DFT results

With HSE06, we obtain for a neutral sulfur-on-selenium antisite (S_Se) in Pb₄S₂SeTe (C2) (32-atom cell, from the pure elements) (remark: doubtful: it includes the strain energy of another functional's geometry) a defect formation enthalpy ΔHf of 0.24 eV.

Calculations on a neutral interstitial hydrogen atom (Hᵢ) in MgAg₂Cu (I4̄m2) (36-atom cell, from the pure elements) with OFR2 (remark: doubtful: it includes the strain energy of another functional's geometry) yield a defect formation enthalpy ΔHf of 0.44 eV.